Simulation summary

At the HISS level, the trigonal Ga₂BP₃(112̄0) surface (P3m1) (t_film = 7.3 Å) shows a theoretical electronic band gap of 1.93 eV.